Simulation summary

| Compound | Symmetry | System | Method | Remark | Result | measured |
|---|---|---|---|---|---|---|
| Nb2PtPd9 | P4/mmm | neutral Pt-on-Nb antisite, 24-atom cell | HSE06 | - | density of states within about 0.4 eV of the Fermi energy 0.411 states/eV per atom | - |
| A15 SnV3 | #223 | gold atom occupying a tin lattice site (Au_{Sn}), sublattice concentration 1/8 | HSE06 | - | density of states within about 0.4 eV of the Fermi energy 0.836 states/eV per atom | - |
| cubic Hf3N4 | - | - | HSE12+SOC | - | computed widest band gap in the vicinity of the Fermi level 2.155 eV; computed E_gap (HOMO-LUMO) 2.155 eV | band gap 1.8 eV (cubic (c-Hf3N4)) |
| SnZrS3Se | #31 | nanosheet, 1 ML | HSE06+D3 | - | computed lowest direct band-gap energy E_dir 1.713 eV | - |
| NiAu4Cu5 intermetallic | #123 | (101) slab, 11.0 Å thick layer | PBEsol | - | E_vac − EF 4.9 eV | - |
| Mn2ZrWO8 (manganese zirconium tungsten oxide) | #65 | (010) slab, 10.5 Å thick layer | PBEsol | not the ground state | E_vac − EF 5.7 eV | - |
| Ti2VFe intermetallic | #123 | (110) slab, 4.1 Å thick layer | SevenNet-l3i5 (machine-learned potential) | - | surface energy γ 1.6 J/m² | - |
| Fe9Se4S4 | #139 | - | SevenNet-l3i5 (machine-learned potential) | doubtful: the cell and its end members may not have kept one structure | mixing energy relative to Fe9Se8 and Fe9S8 in the Fm-3m structure -0.735 meV/atom | - |
| Cd6S5Te | #5 | (100) slab, 18.9 Å thick layer | HSE06@PBE | - | CBM depth below vacuum 4.3 eV | - |
| CoNi4Al5 intermetallic | #12 | (100) slab, 11.7 Å thick layer | SCAN+rVV10 | - | density of states within about 0.2 eV of the Fermi energy 0.504 states/eV per atom | - |
| TiCoPtAl intermetallic | #119 | - | MGGAC | - | density of states within about 0.4 eV of the Fermi energy 0.436 states/eV per atom | - |
| ordered Ga0.625Al0.375Sb | #8 | neutral antimony-on-gallium antisite (SbGa) (site 3 of 5), 48-site supercell, all Δμ = 0 relative to the elemental phases | LDA | doubtful: it includes the strain energy of another functional's geometry | E_f 1.6 eV | - |
| Al4Cu2AsPSe4 | #21 | - | PBEsol | doubtful: it relaxed to a cell whose proportions differ from the given one's by over 8% | aggregate compressional wave velocity VP 5.278 km/s; aggregate shear-wave velocity VS 2.748 km/s; θD from the mean sound velocity 329.1 K | - |
| WRhPtNi intermetallic | #119 | (100) slab, 7.6 Å thick layer | r²SCAN | - | computed band gap Eg 0.0 eV | - |
| MoSn2 intermetallic | #140 | aluminum atom occupying a tin lattice site (AlSn), sublattice concentration 1/16 | r²SCAN | - | a 6.773 Å; unit-cell edge length c 5.384 Å; average nearest-neighbor distance at the 15-coordinate dopant site 3.248 Å; lattice volume change on a per-atom basis -0.918 % | - |
| Cu3Mo2O9 (copper molybdenum oxide) | #2 | chromium atom occupying a molybdenum lattice site (CrMo) (site 2 of 2), sublattice concentration 1/4 | LDA+U | - | computed E_gap (HOMO-LUMO) 0.000 eV | - |
| LaCa2SbO6 | #14 | (001) slab, 16.5 Å thick layer | PBEsol | doubtful: the cells may differ in a second way, such as a distortion that only some of them made, so their differences needn't come from the stated change | CBM depth below vacuum 1.4 eV | - |
| La3Te2S | #164 | - | HSE06 | - | density of states within about 0.4 eV of the Fermi energy 0.516 states/eV per atom | - |
| HfTa3C4 | I4/mmm | neutral C vacancy (next to 1 Hf and 5 Ta), 32-atom cell, from the pure elements | MACE-MPA-0 (machine-learned potential) | - | E_f 0.9 eV | - |
| BaMgCu2 intermetallic | #194 | (11-20) slab, 9.0 Å thick layer | r²SCAN | - | average nearest-neighbor distance 2.664 Å; film thickness measured between the outermost atomic centers 7.176 Å; shortest interatomic distance 2.450 Å | - |
| YRhPtSi2 (yttrium rhodium platinum silicide) | #129 | neutral platinum-on-yttrium antisite (PtY), 40-site supercell, all Δμ = 0 relative to the elemental phases | r²SCAN | - | E_f 4.0 eV | - |
| ordered Cd0.125Zn0.875S0.75Se0.25 | #156 | neutral cadmium-on-zinc antisite (CdZn) (site 6 of 7), 48-site supercell, all Δμ = 0 relative to the elemental phases | HSE06 | doubtful: it includes the strain energy of another functional's geometry | E_f 0.7 eV | - |
| Ag5F4Br | I4/m | (100) surface, 3.9 Å film | BEEF-vdW | - | CBM depth below vacuum 4.6 eV | - |
| YScInAl intermetallic | #216 | (110) slab, 12.5 Å thick layer | r²SCAN+SOC | - | density of states within about 0.2 eV of the Fermi energy 0.600 states/eV per atom | - |